Calculated properties

bilayer of boron phosphide on MoSSe (S-Mo-Se from the bottom) in AbA Ab stacking, stacking listed bottom to top, anions in uppercase, layers strained to a common in-plane lattice constant / HSE06-D3(BJ) on r2SCAN+rVV10 geometries (remark: not checked against measurements; sensitive to the layer spacing, which this method didn't relax) / energy relative to AbA Bc stacking 68.24 meV per unit cell